Simulation summary

When MnNa5O4 (Pmn21, No. 31) is calculated with r2SCAN+U, the C11 is 111 GPa, the C12 is 42.2 GPa, the C13 is 32.5 GPa, the C22 is 108 GPa, the C23 is 40.6 GPa and the C33 is 88.3 GPa.